DFT results

Calculations on tetragonal Nb₂TiMo in P4/mmm, #123 (-0.5% uniaxial deformation along [001]) with DFT-r2SCAN yield a mean ε_trans of 0.154 %.